Calculated properties

| formula | symmetry | case | functional | remark | surface energy [J/m²] |
|---|---|---|---|---|---|
| orthorhombic SrNi2Si (1 0 0) surface | #59 | thickness t = 4.0 Å | HSE12s | doubtful: it includes the strain energy of another functional's geometry | 1.23 |
| tetragonal Mg2Y (0 0 1) surface | #141 | thickness t = 6.9 Å | r2SCAN+D3(BJ)-ATM+SOC | doubtful: it includes the strain energy of another functional's geometry | 0.95 |
| TiCu8 | I4/mmm | (100) surface, 7.7 Å film | OFR2 | doubtful: it includes the strain energy of another functional's geometry | 1.72 |
| monoclinic Pb2Sn2SeTe3 (1 0 0) surface | #12 | thickness t = 14.5 Å | r2SCAN meta-GGA | - | 0.32 |
| Pt3Ag2 | R-3m | (10-11) surface, 4.8 Å film | EAM (force field) | - | 1.87 |
| orthorhombic CsHg2GaTe4 (0 0 1) surface | #23 | thickness t = 18.9 Å | PET-OMat-S (machine-learned potential) | - | 0.06 |
| orthorhombic Zr3RuO (1 1 0) surface | #63 | thickness t = 12.6 Å | HSE06 hybrid DFT | doubtful: it includes the strain energy of another functional's geometry | 2.01 |
| tetragonal BaIn2Te4 (1 0 1) surface | #125 | thickness t = 13.6 Å | PET-OMat-S (machine-learned potential) | - | 0.34 |
| ReB2-type ruthenium diboride (10-10) surface | #194 | thickness t = 10.0 Å | DFT (PBEsol) | - | 2.55 |
| rhombohedral Al2PSb (11-20) surface | #160 | thickness t = 10.3 Å | DFT-LDA | doubtful: it includes the strain energy of another functional's geometry | 0.69 |
| Ga3AlPAs3 | P3m1 | (11-20) surface, 9.9 Å film | r2SCAN+D4 | - | 0.82 |
| monoclinic YSc4N5 (1 0 0) surface | #12 | thickness t = 9.3 Å | r2SCAN meta-GGA | - | 3.12 |